Calculated properties

elementary step SiF3* + * → SiF2* + F* on Ru(0001) by harmonic transition-state theory on RPBE//rev-vdW-DF2 → log10 k_fwd (s⁻¹) at 200 °C 1.4, log10 k_fwd (s⁻¹) at 300 °C 3.4, log10 k_fwd (s⁻¹) at 400 °C 4.9, log10 of the reverse rate coefficient in s⁻¹ per surface site at 300 °C, for unit coverages of the reacting species 9.3
elementary step CH3C(CH2)O* + * → CH3C(CH)O* + H* on Mo(110) by harmonic transition-state theory on rev-vdW-DF2 (remark: this method missed its lab check on barriers) → log10 k_fwd (s⁻¹) at 200 °C 9.6, log10 k_fwd (s⁻¹) at 300 °C 10.2, log10 k_fwd (s⁻¹) at 400 °C 10.7, log10 of the reverse rate coefficient in s⁻¹ per surface site at 300 °C, for unit coverages of the reacting species 5.3